gaseous Hf(NMe2)(OH)2 (name: (dimethylamido)dihydroxohafnium) was studied in ωB97X-D3(BJ), where its zero-point energy equals 2.902 eV.
gaseous Si(SiH3)F2 (name: difluoro(silyl)silicon) was studied in ωB97X-D3(BJ), where its zero-point energy equals 0.835 eV, its min. harmonic vib. freq. equals 100 cm⁻¹ and its highest harmonic frequency ω_max equals 2268 cm⁻¹.
gaseous TaCl5⁺ (doublet, cation of: tantalum pentachloride) was studied in ωB97X-D3(BJ), where its zero-point energy equals 0.184 eV, its min. harmonic vib. freq. equals 21 cm⁻¹ and its highest harmonic frequency ω_max equals 475 cm⁻¹.
gaseous Ru(NH3) (name: ammineruthenium) was studied in ωB97X-D3(BJ) (remark: a ground state's spin is unsure), where its zero-point energy equals 1.006 eV, its min. harmonic vib. freq. equals 245 cm⁻¹ and its highest harmonic frequency ω_max equals 3612 cm⁻¹.
Within ωB97X-D3(BJ), gaseous TMCTS (name: 2,4,6,8-tetramethylcyclotetrasiloxane) is found to have a zero-point energy of 5.629 eV.
gaseous SiF3(StBu) (name: (tert-butanethiolato)trifluorosilane) was studied in ωB97X-D3(BJ), where its zero-point energy equals 3.672 eV.
Within ωB97X-D3(BJ), gaseous TaH2⁻ (triplet, anion of: tantalum dihydride) (remark: a ground state's spin is unsure) is found to have a zero-point energy of 0.220 eV.
Within ωB97X-D3(BJ), gaseous Sn(CH2SiMe3)Cl3 (name: trichloro(trimethylsilylmethyl)tin) is found to have a zero-point energy of 3.892 eV.
Within ωB97X-D3(BJ), gaseous ScMe3⁺ (doublet, cation of: trimethylscandium) is found to have a zero-point energy of 2.707 eV.
gaseous TaCl5(SMe2)⁻ (doublet, anion of: pentachloro(dimethyl sulfide)tantalum) was studied in ωB97X-D3(BJ), where its zero-point energy equals 2.295 eV.
gaseous Sc(SiH3)Cl2⁻ (doublet, anion of: dichloro(silyl)scandium) was studied in ωB97X-D3(BJ), where its zero-point energy equals 0.677 eV, its min. harmonic vib. freq. equals 20 cm⁻¹ and its highest harmonic frequency ω_max equals 2097 cm⁻¹.
gaseous P(NCO)3 (name: tris(isocyanato)phosphine) was studied in ωB97X-D3(BJ), where its zero-point energy equals 1.168 eV.